DFT results

formula, space group, method, result
CuNi4S8, F-43m, r²SCAN, principal EFG component Vzz at the Cu site 0.00 ×10²¹ V/m²; principal EFG component Vzz at the Ni site -1.20 ×10²¹ V/m²; quadrupole asymmetry parameter for nickel 0.00; absolute value of eQV_zz/h at the nickel nucleus 4.71 MHz; Ni NQR frequency ν_NQR (highest line) 2.36 MHz
MnNi6Al5, Cmmm, r²SCAN, principal EFG component Vzz at the Mn site -0.34 ×10²¹ V/m²; quadrupole asymmetry parameter for manganese 0.48; absolute value of eQV_zz/h at the manganese nucleus 2.69 MHz; Mn NQR frequency ν_NQR (highest line) 0.774 MHz